DFT results

1. cubic MgZrAuAg (space group F-43m, #216): optB86b-vdW ΔE$_f$ -0.4 eV per atom
2. monoclinic BaAs$_2$ (space group C2/c, #15): r2SCAN+rVV10 (remark: doubtful: it includes the strain energy of another functional's geometry) ΔE$_f$ -0.9 eV per atom
3. monoclinic Ag$_2$CdSiSe$_3$Te (space group Cm, #8): vdW-DF-cx ΔE$_f$ -0.2 eV per atom
4. IrPt2Cu (space group Pmmm): HSE06 ΔE$_f$ 0.0 eV per atom
5. CsSnBr3 (space group I4/mcm): rSCAN (remark: doubtful: it includes the strain energy of another functional's geometry) ΔE$_f$ -1.4 eV per atom
6. trigonal Ga$_2$Al$_2$P$_3$As (space group P3m1, #156): HSE06 ΔE$_f$ -0.6 eV per atom
7. orthorhombic GaVO$_4$ (space group Cmcm, #63): LDA ΔE$_f$ -2.4 eV per atom
8. trigonal Zr$_2$TaC$_3$ (space group P-3m1, #164): PET-OMat-S (machine-learned potential) ΔE$_f$ -0.9 eV per atom
9. cubic Fe$_3$GaN (space group Pm-3m, #221): HSE06 (remark: doubtful: it includes the strain energy of another functional's geometry) ΔE$_f$ 0.7 eV per atom
10. tetragonal Cs$_3$Au$_2$Cl$_2$Br$_3$ (space group I4/mmm, #139): r2SCAN+D4 ΔE$_f$ -1.3 eV per atom
11. CaAgSb (space group P63mc): PBEsol ΔE$_f$ -0.7 eV per atom
12. monoclinic Ca$_4$PNBr$_2$ (space group P2/m, #10): PBEsol ΔE$_f$ -1.5 eV per atom
13. hexagonal KZnP (space group P6$_3$/mmc, #194): PET-OMat-S+D3(BJ) (machine-learned potential) ΔE$_f$ -0.5 eV per atom
14. tetragonal Sr$_3$Al$_2$Se$_6$ (space group I4/mmm, #139): vdW-DF-cx ΔE$_f$ -1.5 eV per atom
15. TiIr3O8 (space group R-3): r2SCAN ΔE$_f$ -1.4 eV per atom
16. orthorhombic V$_3$Co$_6$ZnGa$_2$ (space group Immm, #71): PET-OMat-S (machine-learned potential) ΔE$_f$ -0.3 eV per atom
17. tetragonal Zn$_5$SSe$_2$Te$_2$ (space group I4mm, #107): SCAN (remark: doubtful: it includes the strain energy of another functional's geometry) ΔE$_f$ -0.4 eV per atom
18. monoclinic Ba$_2$N$_2$H (space group C2/c, #15): HSE06 ΔE$_f$ -0.5 eV per atom
19. GaAl3N3As (space group Pm): PBEsol ΔE$_f$ -0.7 eV per atom
20. rhombohedral ordered InP$_{0.75}$Sb$_{0.25}$ (space group R3m, #160): SCAN (remark: doubtful: it includes the strain energy of another functional's geometry) ΔE$_f$ -0.2 eV per atom
21. orthorhombic Ti$_4$CoCuAl$_4$ (space group Amm2, #38): HSE06 ΔE$_f$ -0.3 eV per atom
22. rhombohedral Sc$_2$SSe$_2$ (space group R-3m, #166): LDA ΔE$_f$ -1.9 eV per atom
23. tetragonal AlHCl (space group I4/mmm, #139): WC ΔE$_f$ -0.2 eV per atom
24. rhombohedral In$_5$Ga$_2$P$_5$As$_2$ (space group R3m, #160): PET-MAD-S 1.6 (machine-learned potential) ΔE$_f$ -0.4 eV per atom
25. monoclinic WHfSi$_2$ (space group P2$_1$/m, #11): r2SCAN+SOC ΔE$_f$ -0.4 eV per atom
26. cubic Pt$_6$AuSb (space group Fm-3m, #225): r2SCAN ΔE$_f$ -0.1 eV per atom
27. tetragonal Sr$_2$Ag (space group I4/mmm, #139): r2SCAN ΔE$_f$ -0.2 eV per atom
28. trigonal ordered HgS0.25Se0.25Te0.5 (space group P3m1): LDA ΔE$_f$ -0.2 eV per atom
29. rhombohedral CdMg$_6$S$_7$ (space group R3m, #160): PET-MAD-S 1.6+D3(BJ) (machine-learned potential) ΔE$_f$ -1.6 eV per atom
30. cubic LiFe$_2$Si (space group Fm-3m, #225): WC ΔE$_f$ -0.2 eV per atom
31. monoclinic BaSr$_2$Ca$_3$Si$_2$Cl$_4$ (space group C2, #5): HSE06 ΔE$_f$ -1.5 eV per atom
32. rhombohedral ordered PbSe$_{0.8}$Te$_{0.2}$ (space group R3m, #160): HSE06 ΔE$_f$ -0.4 eV per atom